| formula | system | functional | remark | energy referenced to the average over O sites, charge +1 [eV] |
|---|---|---|---|---|
| interstitial H in amorphous In-Sn-Zn oxide (In:Sn:Zn = 1:1:1) | mean over O sites bonded to 1 In + 1 Sn + 1 Zn | DFT-r2SCAN | a learned potential made the glass; not checked against measurements | -0.23 |